* fluorinated monoclinic ZrO₂(-111) surface at a F coverage of 18.0 nm⁻², reaction Zr(PMe3)* + 4 F* → Zr vacancy + ZrF4(PMe3)(g) at a top Zr atom (originally bonded to 6 F; already out on the surface, 6.4 Å from its lattice site), rebuilt surface, 1.33 nm² simulation cell: RPBE//r²SCAN+rVV10 (remark: not checked against measurements; a state may be metastable; the surface has many rebuilt forms, and lower ones may exist; the surface is metastable, as it has a lower form) desorption energy of the volatile etch product 0.68 eV
* H interstitial in amorphous In-Mg-Zn-O (In:Mg:Zn = 3:1:2), Zn–H–In bridge in charge state -1, Zn–H 1.66 Å, H–In 1.88 Å, min. H···O separation 2.52 Å: r²SCAN (remark: a learned potential made the glass; this method's wavenumbers just missed their lab check) ω_max of H (harmonic) 1535 cm^-1, Bader charge of the hydrogen atom -0.43 e
* clean Si(111)-(2×2) adatom reconstruction, reaction InCl3(g) → InCl2* + Cl* (dissociative adsorption; InCl2 goes to the Si rest atom and Cl to the Si adatom) at an adatom and the nearest rest atom (bare Si and bare Si), surface cell area 1.54 nm²: r²SCAN+rVV10 (remark: this method missed its lab check on barriers; no saddle was found) forward barrier from the beginning of the reaction path 0.00 eV
* amorphous multicomponent oxide with In, Ga and Zn cations in a mole ratio of 3:2:1, O atom (bonded to 1 In and 2 Ga; 2.89 Å from the defect) at an O vacancy (charge +2; the missing O was bonded to 1 In and 2 Ga; nearest metals Ga at 1.7 Å, In at 2.4 Å, Ga at 2.9 Å, Ga at 3.0 Å and In at 3.4 Å): HSE06 on r²SCAN geometries (remark: such values missed their lab check; a learned potential made the glass; includes a lasting rearrangement of the glass) ¹⁷O NMR quadrupolar coupling parameter C_Q 5.24 MHz